Ag2Li3Lu (C2/m, No. 12) by SOGGA (remark: doubtful: the cell and its end members may not have kept one structure) -> energy of mixing from LuAg5 and LuLi5 in the C2/m structure -75.85 meV/atom
Ag3Li2Lu (P-3m1, No. 164) by DFT-PBEsol (remark: doubtful: the cell and its end members may not have kept one structure) -> energy of mixing from LuAg5 and LuLi5 in the C2/m structure -142.4 meV/atom